First-principles data

Calculations on an isolated Cu adatom on Ru(0001) whose top layer contains Ni at a fraction of 1/4 with RPBE (remark: not checked against measurements; the added element's arrangement is assumed) yield a lowest hopping diffusion barrier of 0.096 eV.

With r²SCAN+rVV10, we obtain for a lone Ag atom adsorbed on Cu(100) with both in-plane lattice constants expanded by 1.5% (remark: not checked against measurements) a lowest hopping diffusion barrier of 0.464 eV and a surface exchange barrier of 0.945 eV.

Calculations on a single B adatom on the Mo(110) surface with PBEsol (remark: the same calculation in r2SCAN+rVV10 missed its lab check on barriers) yield a lowest hopping diffusion barrier of 1.020 eV.

Calculations on a single Ir adatom on W(110) under 3% of biaxial tension with r²SCAN+rVV10 (remark: not checked against measurements) yield a lowest hopping diffusion barrier of 0.867 eV.

Calculations on an isolated Mo adatom on Ta(110) whose top layer contains Ag at a fraction of 1/4 with r²SCAN+rVV10 (remark: not checked against measurements; the added element's arrangement is assumed) yield a lowest hopping diffusion barrier of 1.110 eV and a surface exchange barrier of 0.692 eV.

With r²SCAN+rVV10, we obtain for an isolated Cu adatom on Co(0001) whose top layer contains Ag at a fraction of 1/4 (remark: not checked against measurements; the added element's arrangement is assumed) a lowest hopping diffusion barrier of 0.438 eV.

With r²SCAN+rVV10, we obtain for an adsorbed Co monomer on Si(100)-(2×1) with one Cl at each end of every surface dimer (remark: this method missed its lab check on barriers; the search for paths was incomplete; it lies within the top layers, so is no ordinary adatom; may depend on the cell and k-mesh; functionals disagree on its spin) a lowest hopping diffusion barrier of 1.135 eV.

Calculations on a single Rh adatom on Ir(110) with RPBE (remark: the same calculation in r2SCAN+rVV10 missed its lab check on barriers) yield a lowest hopping diffusion barrier of 0.689 eV, a hopping diffusion barrier E_hop along the next-easiest direction after the easiest of 1.271 eV and a surface exchange barrier of 1.164 eV.